DFT results

* tetragonal MgHf4N5 in I4/m: r²SCAN (remark: metallic, and in good metals electrons carry most of the heat) electronic part of the thermal conductivity at room temperature derived from the electrical resistivity via the W–F law 42 W/m-K, bulk/shear modulus ratio 1.42, longitudinal elastic wave velocity (vl) 6.51 km/s, shear-wave speed cs 3.92 km/s, Debye-averaged speed of sound 4.34 km/s, θD 575 K, minimum phonon thermal conductivity 1.6 W/m-K
* tetragonal Ca2Pt4Si3As in P-4m2: r²SCAN Fermi-level density of states g(EF) in the presence of SOC 0.43 per eV per atom
* orthorhombic In2GaI3 in Immm: r2SCAN+rVV10 V/N 38.5 Å3/atom
* C7H6FNO4 in C2/c: r2SCAN+rVV10 mean Bader effective charge QB of C 0.66 e, mean Bader effective charge QB of H 0.42 e, mean Bader effective charge QB of O -1.24 e, mean Bader effective charge QB of N -1.38 e, mean Bader effective charge QB of F -0.79 e
* rhombohedral K3PbPu3S8 in R-3m: r2SCAN+rVV10 shortest Pu–S distance 2.72 Å, shortest Pb–S distance 2.93 Å, shortest K–S distance 3.18 Å
* Sc2TeS in R3m: r²SCAN ρ × λ (worst axis) 232 ×10⁻¹⁶ Ω m²
* hexagonal Al5O8 in P63mc: HSE06 highest O on-site moment magnitude within atom-centered spheres 0.29 Bohr magnetons
* triclinic C8H6EuNO8 in P-1: r2SCAN+rVV10 fully spin-polarised energy range at the top of the valence band 0.16 eV, energy of the other spin channel's band edge above the conduction band minimum 2.67 eV